Simulation summary

Within r2SCAN + a Boltzmann size-effect model, In4NiCa (Cmcm, no. 63) ((010) top surface, current along [100], single crystal with fully diffuse surfaces) (remark: not checked against measurements; its bulk resistivity comes from a calculation that missed its lab check) is found to have a thin-film resistivity at 295 K (5 nm thick) of 18.8 μΩ cm, a thin-film resistivity at 295 K (10 nm thick) of 14.2 μΩ cm and a thin-film resistivity at 295 K (20 nm thick) of 11.8 μΩ cm.